Computed values

crystal; symmetry; functional; result
ZrNiAl-type AlPdGd; -; r²SCAN; "plasma frequency 3.46 eV; rms Fermi velocity 4.06 ×10⁵ m/s; resistivity times mean free path 17.8 ×10⁻¹⁶ Ω m²; lowest plasma frequency 2.75 eV; highest plasma frequency 4.56 eV; resistivity times mean free path along best axis 10.4 ×10⁻¹⁶ Ω m²"
BaCu₂Zn₉ intermetallic; I4₁/amd; r²SCAN; "plasma frequency 3.77 eV; rms Fermi velocity 5.55 ×10⁵ m/s; resistivity times mean free path 21.5 ×10⁻¹⁶ Ω m²; lowest plasma frequency 2.98 eV; highest plasma frequency 4.10 eV; resistivity times mean free path along best axis 18.7 ×10⁻¹⁶ Ω m²"
Fe₂IrPt intermetallic; P4/mmm; r²SCAN; "plasma frequency 4.47 eV; rms Fermi velocity 4.44 ×10⁵ m/s; resistivity times mean free path 11.8 ×10⁻¹⁶ Ω m²; lowest plasma frequency 3.58 eV; highest plasma frequency 5.85 eV; resistivity times mean free path along best axis 6.92 ×10⁻¹⁶ Ω m²"
YbPuRu₂ intermetallic; R-3m; r²SCAN; "plasma frequency 3.75 eV; rms Fermi velocity 3.02 ×10⁵ m/s; resistivity times mean free path 13.4 ×10⁻¹⁶ Ω m²; lowest plasma frequency 3.62 eV; highest plasma frequency 4.01 eV; resistivity times mean free path along best axis 10.8 ×10⁻¹⁶ Ω m²"
TiRuC; P-62m; r²SCAN; "plasma frequency 3.76 eV; rms Fermi velocity 3.17 ×10⁵ m/s; resistivity times mean free path 11.7 ×10⁻¹⁶ Ω m²; lowest plasma frequency 2.27 eV; highest plasma frequency 5.67 eV; resistivity times mean free path along best axis 5.23 ×10⁻¹⁶ Ω m²"
Sc₄CO₂N; I4/mmm; r²SCAN; "plasma frequency 4.26 eV; rms Fermi velocity 6.62 ×10⁵ m/s; resistivity times mean free path 18.0 ×10⁻¹⁶ Ω m²; lowest plasma frequency 4.20 eV; highest plasma frequency 4.28 eV; resistivity times mean free path along best axis 17.2 ×10⁻¹⁶ Ω m²"
LaMg₂Au₂Zn₂ intermetallic; R-3m; r²SCAN; "plasma frequency 5.19 eV; rms Fermi velocity 5.75 ×10⁵ m/s; resistivity times mean free path 11.8 ×10⁻¹⁶ Ω m²; lowest plasma frequency 3.98 eV; highest plasma frequency 5.70 eV; resistivity times mean free path along best axis 10.3 ×10⁻¹⁶ Ω m²"
calcium lanthanum scandium telluride (CaLa₂ScTe₄); P2/m; r2SCAN+rVV10; "plasma frequency 3.66 eV; rms Fermi velocity 5.20 ×10⁵ m/s; resistivity times mean free path 20.5 ×10⁻¹⁶ Ω m²; lowest plasma frequency 3.46 eV; highest plasma frequency 3.78 eV; resistivity times mean free path along best axis 19.3 ×10⁻¹⁶ Ω m²"
gold gallium germanide (AuGaGe); F-43m; r²SCAN; "plasma frequency 6.90 eV; rms Fermi velocity 11.3 ×10⁵ m/s; resistivity times mean free path 12.0 ×10⁻¹⁶ Ω m²"
mercury bismuth arsenide (HgBiAs); R3m; r2SCAN+rVV10; "plasma frequency 2.66 eV; rms Fermi velocity 6.69 ×10⁵ m/s; resistivity times mean free path 49.0 ×10⁻¹⁶ Ω m²; lowest plasma frequency 2.65 eV; highest plasma frequency 2.66 eV; resistivity times mean free path along best axis 48.0 ×10⁻¹⁶ Ω m²"
BaAg5Sn2; Immm; r²SCAN; "plasma frequency 4.59 eV; rms Fermi velocity 7.39 ×10⁵ m/s; resistivity times mean free path 18.2 ×10⁻¹⁶ Ω m²; lowest plasma frequency 4.03 eV; highest plasma frequency 4.92 eV; resistivity times mean free path along best axis 16.2 ×10⁻¹⁶ Ω m²"
Ba₂PtIn₃ intermetallic; Cm; r²SCAN; "plasma frequency 2.53 eV; rms Fermi velocity 5.03 ×10⁵ m/s; resistivity times mean free path 42.3 ×10⁻¹⁶ Ω m²; lowest plasma frequency 1.62 eV; highest plasma frequency 3.04 eV; resistivity times mean free path along best axis 26.5 ×10⁻¹⁶ Ω m²"